First-principles data

r2SCAN gives a neutral Zn vacancy in Zn5SeS4 (space group I-4) a total magnetic moment difference (cell with one vacancy minus perfect cell) of 1.45 μ_B.
r2SCAN+rVV10 predicts that a neutral Te vacancy defect in Zn₃In₂Te₆ (space group C2, no. 5) has a total magnetic moment difference (cell with one vacancy minus perfect cell) of 0.00 μ_B.
r2SCAN gives a neutral Ti vacancy defect in Ti₂Mn₄Al₃ (space group P-3m1, no. 164) a total magnetic moment difference (cell with one vacancy minus perfect cell) of 3.73 μ_B.
r2SCAN+U predicts that a neutral O vacancy defect in NiGaCrO₄ (space group P4₁22, no. 91) has a total magnetic moment difference (cell with one vacancy minus perfect cell) of 0.00 μ_B.
r2SCAN+rVV10 predicts that a neutral As vacancy defect in trechmannite (AgAsS₂) has a total magnetic moment difference (cell with one vacancy minus perfect cell) of 1 μ_B.
r2SCAN predicts that a neutral N vacancy defect in Ti₈Al₄CN₃ (space group P-3m1, no. 164) has a total magnetic moment difference (cell with one vacancy minus perfect cell) of 0.00 μ_B.
r2SCAN+rVV10 predicts that a neutral Y vacancy defect in Y₂GaS (space group Cmcm, no. 63) has a total magnetic moment difference (cell with one vacancy minus perfect cell) of 0.00 μ_B.
r2SCAN+rVV10 gives a neutral Te vacancy defect in Bi₂Sn₃Te₆ (space group R-3m, no. 166) a total magnetic moment difference (cell with one vacancy minus perfect cell) of 0.00 μ_B.
r2SCAN gives a neutral Zn vacancy defect in LaAuZn₃ (space group Cmcm, no. 63) a total magnetic moment difference (cell with one vacancy minus perfect cell) of 0.00 μ_B.
r2SCAN+rVV10 predicts that a neutral Te vacancy in Tl2HgSnTe4 (space group I-42m) has a total magnetic moment difference (cell with one vacancy minus perfect cell) of 0.00 μ_B.
r2SCAN gives a neutral N vacancy defect in Ti₆Ga₂N (space group P-3m1, no. 164) a total magnetic moment difference (cell with one vacancy minus perfect cell) of 0.00 μ_B.
r2SCAN+rVV10 predicts that a neutral Te vacancy defect in Ac₄Pt₃Te (space group P6₃/mmc, no. 194) has a total magnetic moment difference (cell with one vacancy minus perfect cell) of 0.00 μ_B.
r2SCAN gives a neutral B vacancy defect in MgB₂O₄ (space group Pbcn, no. 60) a total magnetic moment difference (cell with one vacancy minus perfect cell) of 1 μ_B.
r2SCAN+rVV10 predicts that a neutral Te vacancy defect in Cu₂MgSiTe₄ (space group I-42m, no. 121) has a total magnetic moment difference (cell with one vacancy minus perfect cell) of 0.00 μ_B.
r2SCAN gives a neutral O vacancy defect in CaHgO₂ (space group R-3m, no. 166) a total magnetic moment difference (cell with one vacancy minus perfect cell) of 0.00 μ_B.
r2SCAN+rVV10 predicts that a neutral Ga vacancy defect in defect chalcopyrite ZnGa₂Te₄ has a total magnetic moment difference (cell with one vacancy minus perfect cell) of 1 μ_B.
r2SCAN+U gives a neutral O vacancy defect in monoclinic Gd₂Mo₃O₁₂ a total magnetic moment difference (cell with one vacancy minus perfect cell) of 2 μ_B.
r2SCAN gives a neutral O vacancy defect in CaZnTi₂O₆ (space group R3, no. 146) a total magnetic moment difference (cell with one vacancy minus perfect cell) of 0.00 μ_B.
r2SCAN predicts that a neutral S vacancy defect in InTa₂Se₂S₂ (space group Imm2, no. 44) has a total magnetic moment difference (cell with one vacancy minus perfect cell) of 0.00 μ_B.
r2SCAN+rVV10 gives a neutral Te vacancy in CaPbTe2 (space group R-3m) a total magnetic moment difference (cell with one vacancy minus perfect cell) of 0.00 μ_B.
r2SCAN gives a neutral N vacancy defect in Ba₃Al₃N₅ (space group P-1, no. 2) a total magnetic moment difference (cell with one vacancy minus perfect cell) of 1 μ_B.
r2SCAN gives a neutral N vacancy defect in Ba₂MoN₃ (space group Cmce, no. 64) a total magnetic moment difference (cell with one vacancy minus perfect cell) of 0.00 μ_B.
r2SCAN+rVV10 gives a neutral Ga vacancy defect in GaSiTe (space group R-3m, no. 166) a total magnetic moment difference (cell with one vacancy minus perfect cell) of 0.00 μ_B.
r2SCAN+rVV10 predicts that a neutral N vacancy defect in Pr₂UN₃ (space group C2/m, no. 12) (remark: 4f moments left out) has a total magnetic moment difference (cell with one vacancy minus perfect cell) of 0.71 μ_B.
r2SCAN gives a neutral O vacancy defect in Ca₂GdO₃ (space group P-3m1, no. 164) a total magnetic moment difference (cell with one vacancy minus perfect cell) of 0.38 μ_B.
r2SCAN+U gives a neutral Mn vacancy defect in pyrophanite (MnTiO₃) a total magnetic moment difference (cell with one vacancy minus perfect cell) of 3 μ_B.
r2SCAN+rVV10 gives a neutral Sn vacancy defect in Sr₂Ag₂Sn₃ (space group Cmcm, no. 63) a total magnetic moment difference (cell with one vacancy minus perfect cell) of 0.00 μ_B.
r2SCAN gives a neutral N vacancy defect in NaSr₄B₃N₆ (space group Im-3m, no. 229) (remark: unsure) a total magnetic moment difference (cell with one vacancy minus perfect cell) of 0.00 μ_B.
r2SCAN predicts that a neutral Cu vacancy defect in Cu₂ZnGeTe₃S (space group Cm, no. 8) has a total magnetic moment difference (cell with one vacancy minus perfect cell) of 0.00 μ_B.
r2SCAN gives a neutral O vacancy defect in Ag₄Bi₂O₅ (space group Pnna, no. 52) a total magnetic moment difference (cell with one vacancy minus perfect cell) of 0.00 μ_B.
r2SCAN gives a neutral O vacancy defect in La₄Ni₃O₁₀ (space group Cmce, no. 64) a total magnetic moment difference (cell with one vacancy minus perfect cell) of 0.00 μ_B.
r2SCAN predicts that a neutral Pd vacancy in Ca2Pd3Ge (space group R-3m) has a total magnetic moment difference (cell with one vacancy minus perfect cell) of 0.00 μ_B.